monoclinic In3AlSc2Se6 (Cm, monoclinic); HSE06 (remark: doubtful: the cells may differ in a second way, such as a distortion that only some of them made, so their differences needn't come from the stated change); hole eff. mass (directional harmonic avg.): 0.418 m_0; energy of mixing ΔE_mix (reference states: ScInSe2 and AlInSe2, both in space group R3m): 14.49 meV/atom